First-principles data

1. Na3CrO3F3 (R3): r2SCAN+rVV10 energy of formation -2.44 eV/atom
2. LiMnN (P4/nmm): DFT-r2SCAN energy of formation -0.54 eV/atom